Simulation summary

PET-OMat-S (machine-learned potential) predicts that tetragonal VGeSb (P4/nmm) has a bulk modulus B0 of 128 GPa.
BEEF-vdW predicts that triclinic Cd4ZnS4Se (P1) has a calculated band gap of 1.18 eV.
GFN1-xTB (tight binding) predicts that a neutral interstitial lithium atom (Li(i)) in tetragonal Si6C5Ge (P-4m2) (48-atom supercell) has a DOS near EF (about ±0.4 eV) of 0.060 states/eV per atom.
LDA gives monoclinic ZrHfAg2Sc2S8 (C2/m) a conduction-band effective mass of 0.25 m₀.
PBEsol gives a trigonal ScAcTeO6(11-20) slab (P312) (5.4 Å thick layer) a CBM depth below vacuum of 4.44 eV.
r2SCAN predicts that W substituting for Al in CuAl2O4 (Fd-3m) (1 in 16) has a cell length a of 8.139 Å, a mean dopant-site bond length (CN = 6) of 1.933 Å and a change in average atomic volume of 2.474 %.
PBEsol gives tetragonal GaOs2W (P4/mmm) a DOS near EF (about ±0.4 eV) of 0.592 states/eV per atom.
rMS-RPBEl predicts that the (11-20) surface of ScHfN (P3m1) (6.4 Å film) has an electron work function of 3.03 eV.